r²SCAN predicts that the NiRh/amorphous Al2O3 interface (remark: a learned potential made the glass) has a work function of the parted electrode of 4.54 eV and a unrelaxed work of separation of 1.44 J/m².
r²SCAN gives OsSn on amorphous ZrO2 (remark: a learned potential made the glass) a work function of the parted electrode of 4.42 eV and a unrelaxed work of separation of 0.353 J/m².
r²SCAN predicts that the Be3Si/amorphous HfO2 interface (remark: a learned potential made the glass) has a work function of the parted electrode of 4.10 eV and a unrelaxed work of separation of 3.14 J/m².
r²SCAN gives the SnSr/amorphous HfO2 interface (remark: a learned potential made the glass) a work function of the parted electrode of 2.63 eV and a unrelaxed work of separation of 1.81 J/m².
r²SCAN gives the PtSi/amorphous Al2O3 interface (remark: a learned potential made the glass) a work function of the parted electrode of 4.87 eV and a unrelaxed work of separation of 1.49 J/m².
r²SCAN gives CaSi on amorphous ZrO2 (remark: a learned potential made the glass) a work function of the parted electrode of 2.79 eV and a unrelaxed work of separation of 2.61 J/m².
r²SCAN predicts that the NbTc/amorphous Al2O3 interface (remark: a learned potential made the glass) has a work function of the parted electrode of 3.91 eV and a unrelaxed work of separation of 2.71 J/m².
r²SCAN predicts that the Ir3Ga/amorphous HfO2 interface (remark: a learned potential made the glass) has a work function of the parted electrode of 4.64 eV and a unrelaxed work of separation of 1.68 J/m².
r²SCAN gives the InTc/amorphous Al2O3 interface (remark: a learned potential made the glass) a work function of the parted electrode of 4.13 eV and a unrelaxed work of separation of 0.557 J/m².
r²SCAN gives Pt3Mo on amorphous Al2O3 (remark: a learned potential made the glass) a work function of the parted electrode of 4.88 eV and a unrelaxed work of separation of 1.57 J/m².
r²SCAN predicts that the Mn3Ba/amorphous Al2O3 interface (remark: a learned potential made the glass) has a work function of the parted electrode of 2.27 eV and a unrelaxed work of separation of 1.74 J/m².
r²SCAN predicts that the Ta3Si/amorphous Al2O3 interface (remark: a learned potential made the glass) has a work function of the parted electrode of 3.96 eV and a unrelaxed work of separation of 1.92 J/m².
r²SCAN predicts that the Ga/amorphous HfSiO4 interface (remark: a learned potential made the glass) has a work function of the parted electrode of 4.22 eV and a unrelaxed work of separation of 0.398 J/m².
r²SCAN gives the Mo3Ag/amorphous HfO2 interface (remark: a learned potential made the glass) a work function of the parted electrode of 3.99 eV and a unrelaxed work of separation of 1.40 J/m².
r²SCAN predicts that Cr3Ag on amorphous ZrO2 (remark: a learned potential made the glass) has a work function of the parted electrode of 3.92 eV and a unrelaxed work of separation of 1.26 J/m².
r²SCAN gives the Au3Nb/amorphous ZrO2 interface (remark: a learned potential made the glass) a work function of the parted electrode of 4.63 eV and a unrelaxed work of separation of 0.759 J/m².